We ran DFT (r2SCAN) on Ni<sub>4</sub>YB in P6/mmm (at 10 GPa) and found that its near-Fermi-level density of states (DOS, window half-width ≈ 0.4 eV) is 0.515 states/eV per atom. When PtCo<sub>2</sub>Fe<sub>9</sub> in P4/mmm is calculated with DFT (PBEsol), the near-Fermi-level density of states (DOS, window half-width ≈ 0.4 eV) is 0.769 states/eV per atom, the DOS spin polarization near E<sub>F</sub> is -23.11 %, the maximum site-projected spin moment is 2.660 Bohr magnetons, the magnetocrystalline anisotropy energy (positive for an easy axis) is 0.111 meV/atom, the E<sub>MCA</sub>/V (easy axis positive) is 1.547 MJ/m³ and the m<sub>L</sub> (most magnetic element) is 0.056 Bohr magnetons. When Y2FeCoGe4 in C2 (+2.25% biaxial strain in the (001) plane) is calculated with DFT (PBEsol), the near-Fermi-level density of states (DOS, window half-width ≈ 0.4 eV) is 0.729 states/eV per atom, the energy difference ΔE with respect to the unstrained lattice is 8.226 meV/atom and the direction-averaged in-plane stress σ<sub>ip</sub> (positive for tension) is 3.427 GPa. When In<sub>5</sub>La<sub>4</sub>Te<sub>13</sub> in Pbam is calculated with v2-sregTM, the near-Fermi-level density of states (DOS, window half-width ≈ 0.4 eV) is 0.189 states/eV per atom. We ran hybrid DFT (HSE06) on Cu1 In1 O4 Sb1 in Imma and found that its near-Fermi-level density of states (DOS, window half-width ≈ 0.4 eV) is 0.121 states/eV per atom. We ran DFT (r2SCAN) on W<sub>12</sub>MoNb<sub>2</sub>Ta in Fmmm (at 4 GPa) and found that its near-Fermi-level density of states (DOS, window half-width ≈ 0.4 eV) is 0.397 states/eV per atom. When CrAl4 in I4/m (no spin) is calculated with DFT (r2SCAN), the near-Fermi-level density of states (DOS, window half-width ≈ 0.4 eV) is 0.482 states/eV per atom and the energy relative to the FM-initialized state is 256.4 meV per Cr atom. When Ti<sub>2</sub>TaPb<sub>3</sub>O<sub>9</sub> in P-3m1 (on the lattice of Ba3TaTi2O9) is calculated with MS-B86bl, the near-Fermi-level density of states (DOS, window half-width ≈ 0.4 eV) is 0.272 states/eV per atom. When Nb2WReTe8 in Pmm2 is calculated with DFT (PBEsol), the near-Fermi-level density of states (DOS, window half-width ≈ 0.4 eV) is 0.554 states/eV per atom. We ran rMS-RPBEl on Ti<sub>8</sub>SiC<sub>3</sub> in R-3m and found that its near-Fermi-level density of states (DOS, window half-width ≈ 0.4 eV) is 0.694 states/eV per atom. When Ge3Si4C5 in P3m1 is calculated with DFT (PBEsol), the near-Fermi-level density of states (DOS, window half-width ≈ 0.4 eV) is 0.190 states/eV per atom. When AlAg<sub>2</sub>MgBa in F222 (I-4m2 order) is calculated with N12, the near-Fermi-level density of states (DOS, window half-width ≈ 0.4 eV) is 0.585 states/eV per atom. We ran DFT (PBEsol) on In<sub>2</sub>ZnNi<sub>9</sub> in P4/mmm and found that its near-Fermi-level density of states (DOS, window half-width ≈ 0.4 eV) is 1.188 states/eV per atom, its DOS spin polarization near E<sub>F</sub> is -31.04 % and its maximum site-projected spin moment is 0.458 Bohr magnetons. We ran DFT (r2SCAN) on C<sub>20</sub>H<sub>16</sub>Br<sub>4</sub>FeS<sub>8</sub>Se<sub>8</sub> in P-1 (-2.4% biaxial strain in the (010) plane) and found that its near-Fermi-level density of states (DOS, window half-width ≈ 0.4 eV) is 0.108 states/eV per atom, its DOS spin polarization near E<sub>F</sub> is -37.45 % and its maximum site-projected spin moment is 3.793 Bohr magnetons. We ran DFT (r2SCAN) on MoAsP in Pca21 (+2% biaxial strain in the (001) plane, other dimensions held) and found that its near-Fermi-level density of states (DOS, window half-width ≈ 0.4 eV) is 0.248 states/eV per atom, its energy difference ΔE with respect to the unstrained lattice is 15.05 meV/atom and its direction-averaged in-plane stress σ<sub>ip</sub> (positive for tension) is 7.229 GPa. We ran BEEF-vdW on WMoV<sub>4</sub>Ti<sub>2</sub>C<sub>4</sub> in Cm and found that its near-Fermi-level density of states (DOS, window half-width ≈ 0.4 eV) is 0.601 states/eV per atom. We ran DFT (r2SCAN) on Fe7Pt9 in I4/mmm (remark: not the ground state) and found that its near-Fermi-level density of states (DOS, window half-width ≈ 0.4 eV) is 0.926 states/eV per atom, its DOS spin polarization near E<sub>F</sub> is -14.05 % and its maximum site-projected spin moment is 3.407 Bohr magnetons. When Sb<sub>5</sub>GaP<sub>5</sub>As in Pmm2 is calculated with DFT (LDA), the near-Fermi-level density of states (DOS, window half-width ≈ 0.4 eV) is 0.381 states/eV per atom. When Al<sub>3</sub>B<sub>3</sub>N<sub>4</sub>As<sub>2</sub> in P3m1 (-1.5% biaxial strain in the (0001) plane) is calculated with rev-vdW-DF2, the near-Fermi-level density of states (DOS, window half-width ≈ 0.4 eV) is 0.099 states/eV per atom, the energy difference ΔE with respect to the unstrained lattice is 5.507 meV/atom and the direction-averaged in-plane stress σ<sub>ip</sub> (positive for tension) is -5.267 GPa. We ran DFT (PBEsol) on GaIn<sub>2</sub>As<sub>3</sub> in C2/m (+2% biaxial strain in the (001) plane, other dimensions held) and found that its near-Fermi-level density of states (DOS, window half-width ≈ 0.4 eV) is 0.343 states/eV per atom, its energy difference ΔE with respect to the unstrained lattice is 8.618 meV/atom and its direction-averaged in-plane stress σ<sub>ip</sub> (positive for tension) is 3.112 GPa. We ran r2SCAN+SOC on Al<sub>6</sub>CuRu<sub>2</sub> in C2/m (C2/m order) and found that its near-Fermi-level density of states (DOS, window half-width ≈ 0.4 eV) is 0.446 states/eV per atom and its E − E(Immm ordering) is -0.916 meV/atom. When Sn<sub>2</sub>Co<sub>4</sub>CuMn in P4/mmm (+0.75% biaxial strain in the (001) plane) is calculated with HISS (remark: doubtful: it relaxed to a cell whose proportions differ from the given one's by over 8%), the near-Fermi-level density of states (DOS, window half-width ≈ 0.4 eV) is 0.253 states/eV per atom, the DOS spin polarization near E<sub>F</sub> is -20.19 %, the maximum site-projected spin moment is 4.205 Bohr magnetons, the energy difference ΔE with respect to the unstrained lattice is 0.736 meV/atom and the direction-averaged in-plane stress σ<sub>ip</sub> (positive for tension) is 0.937 GPa. We ran DFT (r2SCAN) on Cu2SnTe3 in Cc and found that its near-Fermi-level density of states (DOS, window half-width ≈ 0.4 eV) is 0.183 states/eV per atom. We ran r2SCAN-L on IrCo<sub>2</sub>Mn<sub>3</sub>Si<sub>6</sub> in C2/m and found that its near-Fermi-level density of states (DOS, window half-width ≈ 0.4 eV) is 0.373 states/eV per atom.